First-principles data

| formula | space group | theory | Voigt–Reuss–Hill shear modulus [GPa] | E_VRH [GPa] | ν (Hill average) | longitudinal wave velocity of the polycrystalline aggregate [km s⁻¹] | polycrystalline shear wave velocity [km s⁻¹] | Debye temperature from elastic wave velocities [K] |
|---|---|---|---|---|---|---|---|---|
| Ca2Bi2O7 | Imma | SevenNet-0 (machine-learned potential) | 55.13 | 140.4 | 0.273 | 5.322 | 2.974 | 401.7 |